DFT results

Crystal; Symmetry; System; Functional; Result
YCo2; I41/amd; -; r²SCAN; "mass density 6.58 g/cc; cohesive energy 4.58 eV/atom; density of states at the Fermi level 0.734 per eV per atom"
Ta2NiSi2; C2/m; -; r²SCAN; formation energy from the elements -0.67 eV/atom
As2SeS2; Cm; -; r²SCAN; formation energy from the elements -0.14 eV/atom
BPS3; R3; -; r2SCANh; "computed lowest direct bandgap 3.90 eV; mass density 2.26 g/cc"
Mn2Hf2Ta3O13; C2/m; -; GGA-PBE; formation energy from the elements -2.66 eV/atom
Mg3Ti4Nb2N9; I41/a; compare: mixture; RPBE; "V_RPBE 10.19 Å3/atom; E_form (GGA-RPBE) -1.143 eV/atom"
V3O5(OH); Cm; -; r²SCAN; formation energy from the elements -2.43 eV/atom
RbW2O6; Fd-3m; -; r²SCAN; "largest site-resolved magnetic moment 0.23 Bohr magnetons; volume magnetization μ_0M 0.09 T; spin polarization ratio at the Fermi energy (absolute value) 100 %"
Mo8O23; P2/c; no spin; r2SCAN+rVV10; "mass density 4.31 g/cc; cohesive energy 5.77 eV/atom; density of states at the Fermi level 0.096 per eV per atom"
Pt2GaI7; I41; -; HSE; computed lowest direct bandgap 1.91 eV
LaCuSe2; P21/c; -; HSEsol; net magnetization 0.00 μ_B/atom
UAlSi; I41md; -; r²SCAN; volume per atom 20.6 Å3/atom